First-principles data

We ran r2SCAN+U+rVV10 on CoCl2·6H2O (space group C2/m) and found that its 3p-projected electron count per Cl site in the occupied bands is 5.6 and its DOS-weighted average of E − E_VBM over occupied Cl 3p states is -1.41 eV.
We ran DFT (r2SCAN) on cubic intermetallic TaNb6Ir (space group #200) and found that its 5d-projected electron count per Ta site in the occupied bands is 3.9, its occupied Ta 5d band centre relative to EF is -1.84 eV, its 4d-projected electron count per Nb site in the occupied bands is 4.2, its occupied Nb 4d band centre relative to EF is -2.05 eV, its 5d-projected electron count per Ir site in the occupied bands is 7.7 and its occupied Ir 5d band centre relative to EF is -3.26 eV.
We ran DFT (r2SCAN) on ZrNbIn2 (space group P4/mmm) and found that its 5p-projected electron count per In site in the occupied bands is 2.2 and its occupied In 5p band centre relative to EF is -3.14 eV.
We ran DFT (r2SCAN) on Pd2Cu6Ge (space group C2/m) and found that its 4d-projected electron count per Pd site in the occupied bands is 9.4, its occupied Pd 4d band centre relative to EF is -3.07 eV, its 3d-projected electron count per Cu site in the occupied bands is 9.8, its occupied Cu 3d band centre relative to EF is -2.99 eV, its 4s-projected electron count per Ge site in the occupied bands is 1.5 and its occupied Ge 4s band centre relative to EF is -9.32 eV.
We ran DFT (r2SCAN) on rhombohedral intermetallic SrSn2 (space group #166) and found that its 5s-projected electron count per Sn site in the occupied bands is 1.5, its occupied Sn 5s band centre relative to EF is -7.59 eV, its 5p-projected electron count per Sn site in the occupied bands is 3.1 and its occupied Sn 5p band centre relative to EF is -2.59 eV.
We ran r2SCAN+rVV10 on orthorhombic Cs2CdTiS4 (cesium cadmium titanium sulfide) (space group #70) and found that its 5p-projected electron count per Cs site in the occupied bands is 6.0, its DOS-weighted average of E − E_VBM over occupied Cs 5p states is -7.70 eV, its 4d-projected electron count per Cd site in the occupied bands is 10, its DOS-weighted average of E − E_VBM over occupied Cd 4d states is -7.75 eV, its 3d-projected electron count per Ti site in the occupied bands is 2.7 and its 3p-projected electron count per S site in the occupied bands is 4.9.
When monoclinic Cs3PtP2 (cesium platinum phosphide) (space group #15) is calculated with r2SCAN+rVV10, the 5p-projected electron count per Cs site in the occupied bands is 5.9, the occupied Cs 5p band centre relative to EF is -10.32 eV, the 5d-projected electron count per Pt site in the occupied bands is 9.2, the occupied Pt 5d band centre relative to EF is -2.78 eV, the 3p-projected electron count per P site in the occupied bands is 4.0 and the occupied P 3p band centre relative to EF is -2.94 eV.
We ran r2SCAN+rVV10 on orthorhombic BaHgSnS4 (barium mercury tin sulfide) (space group #34) and found that its 5p-projected electron count per Sn site in the occupied bands is 2.0, its 3p-projected electron count per S site in the occupied bands is 4.9 and its DOS-weighted average of E − E_VBM over occupied S 3p states is -1.83 eV.
When tetragonal Ru4Ga3B2 (ruthenium gallium boride) (space group #123) is calculated with DFT (r2SCAN), the 2p-projected electron count per B site in the occupied bands is 2.3 and the occupied B 2p band centre relative to EF is -4.88 eV.
When trigonal BiB2O4F (space group #145) is calculated with DFT (r2SCAN), the 6s-projected electron count per Bi site in the occupied bands is 1.8, the DOS-weighted average of E − E_VBM over occupied Bi 6s states is -7.75 eV, the 6p-projected electron count per Bi site in the occupied bands is 1.2, the DOS-weighted average of E − E_VBM over occupied Bi 6p states is -3.57 eV, the 2p-projected electron count per B site in the occupied bands is 1.0 and the DOS-weighted average of E − E_VBM over occupied B 2p states is -5.59 eV.
We ran DFT (r2SCAN) on tetragonal La2Pd4ZnP3 (lanthanum palladium zinc phosphide) (space group #115) and found that its 3d-projected electron count per Zn site in the occupied bands is 10, its occupied Zn 3d band centre relative to EF is -7.75 eV, its 3p-projected electron count per P site in the occupied bands is 3.7 and its occupied P 3p band centre relative to EF is -3.90 eV.
We ran DFT (r2SCAN) on rhombohedral La4Ce3AcN8 (lanthanum cerium actinium nitride) (space group #166) and found that its 5d-projected electron count per La site in the occupied bands is 1.4, its occupied La 5d band centre relative to EF is -2.41 eV, its 4f-projected electron count per La site in the occupied bands is 0.2, its occupied La 4f band centre relative to EF is -2.16 eV, its 5d-projected electron count per Ce site in the occupied bands is 1.6 and its occupied Ce 5d band centre relative to EF is -2.55 eV.
When monoclinic C10H8CdN6Se2 (space group #14) is calculated with r2SCAN+rVV10, the 1s-projected electron count per H site in the occupied bands is 0.7, the DOS-weighted average of E − E_VBM over occupied H 1s states is -6.36 eV, the 4p-projected electron count per Se site in the occupied bands is 4.3 and the DOS-weighted average of E − E_VBM over occupied Se 4p states is -1.55 eV.
When monoclinic intermetallic PtAg2Ga8 (space group #12) is calculated with DFT (r2SCAN), the 4p-projected electron count per Ga site in the occupied bands is 2.0 and the occupied Ga 4p band centre relative to EF is -4.18 eV.
When triclinic ReTe2Cl12 (space group #2) is calculated with r2SCAN+rVV10, the 5d-projected electron count per Re site in the occupied bands is 5.0, the DOS-weighted average of E − E_VBM over occupied Re 5d states is -3.04 eV, the 5s-projected electron count per Te site in the occupied bands is 1.4, the DOS-weighted average of E − E_VBM over occupied Te 5s states is -9.93 eV, the 5p-projected electron count per Te site in the occupied bands is 2.6 and the 3p-projected electron count per Cl site in the occupied bands is 5.3.
When tetragonal intermetallic La2ScRh4Sn3 (space group #115) is calculated with DFT (r2SCAN), the 4d-projected electron count per Rh site in the occupied bands is 8.5, the occupied Rh 4d band centre relative to EF is -2.42 eV, the 5s-projected electron count per Sn site in the occupied bands is 1.3, the occupied Sn 5s band centre relative to EF is -7.98 eV, the 5p-projected electron count per Sn site in the occupied bands is 2.7 and the occupied Sn 5p band centre relative to EF is -2.96 eV.
We ran DFT (r2SCAN) on cubic intermetallic La4IrGa12 (space group #229) and found that its 5d-projected electron count per La site in the occupied bands is 2.5, its occupied La 5d band centre relative to EF is -2.48 eV, its 4f-projected electron count per La site in the occupied bands is 0.2, its occupied La 4f band centre relative to EF is -1.44 eV, its 5d-projected electron count per Ir site in the occupied bands is 8.0 and its occupied Ir 5d band centre relative to EF is -2.59 eV.
When cubic InGa7Sb8 (indium gallium antimonide) (space group #216) is calculated with r2SCAN+rVV10, the 5s-projected electron count per Sb site in the occupied bands is 1.4, the DOS-weighted average of E − E_VBM over occupied Sb 5s states is -9.67 eV, the 5p-projected electron count per Sb site in the occupied bands is 3.4 and the DOS-weighted average of E − E_VBM over occupied Sb 5p states is -3.00 eV.
We ran DFT (r2SCAN) on MoSi2-type Ti2Zn and found that its 3d-projected electron count per Ti site in the occupied bands is 3.0, its occupied Ti 3d band centre relative to EF is -1.39 eV, its 3d-projected electron count per Zn site in the occupied bands is 9.9 and its occupied Zn 3d band centre relative to EF is -7.32 eV.
We ran DFT (r2SCAN) on orthorhombic intermetallic La3Cu9Ga2 (space group #71) and found that its 5d-projected electron count per La site in the occupied bands is 2.5, its occupied La 5d band centre relative to EF is -2.52 eV, its 4f-projected electron count per La site in the occupied bands is 0.2, its occupied La 4f band centre relative to EF is -1.91 eV, its 3d-projected electron count per Cu site in the occupied bands is 9.7 and its occupied Cu 3d band centre relative to EF is -3.13 eV.
We ran DFT (r2SCAN) on tetragonal intermetallic Ti3WGa2 (space group #123) and found that its 4p-projected electron count per Ga site in the occupied bands is 2.5 and its occupied Ga 4p band centre relative to EF is -2.91 eV.
When monoclinic intermetallic Y3Zn2Ga4 (space group #12) is calculated with DFT (r2SCAN), the 4d-projected electron count per Y site in the occupied bands is 2.2, the occupied Y 4d band centre relative to EF is -2.15 eV, the 3d-projected electron count per Zn site in the occupied bands is 9.9, the occupied Zn 3d band centre relative to EF is -7.53 eV, the 4s-projected electron count per Ga site in the occupied bands is 1.1 and the occupied Ga 4s band centre relative to EF is -6.86 eV.
When monoclinic C7H6K3N3O4PbS3 (space group #11) is calculated with r2SCAN+rVV10, the 3p-projected electron count per K site in the occupied bands is 6.0, the DOS-weighted average of E − E_VBM over occupied K 3p states is -11.97 eV, the 6s-projected electron count per Pb site in the occupied bands is 1.9, the DOS-weighted average of E − E_VBM over occupied Pb 6s states is -5.81 eV, the 6p-projected electron count per Pb site in the occupied bands is 1.0 and the DOS-weighted average of E − E_VBM over occupied Pb 6p states is -2.89 eV.
When cubic intermetallic MnPdZnGa (space group #216) is calculated with DFT (r2SCAN), the 4s-projected electron count per Ga site in the occupied bands is 1.3, the occupied Ga 4s band centre relative to EF is -7.45 eV, the 4p-projected electron count per Ga site in the occupied bands is 2.9 and the occupied Ga 4p band centre relative to EF is -3.77 eV.